When orthorhombic Ca5Ga2As6 in Pbam is calculated with rev-vdW-DF2 (remark: doubtful: it includes the strain energy of another functional's geometry), the E_f is -1.0 eV atom⁻¹. We ran PBE on trigonal ordered In0.5Al0.5Sb in P3m1 (+2.4% biaxial strain parallel to (0001)) and found that its ε_⊥ (normal to the (0001) plane) is -1.048 %.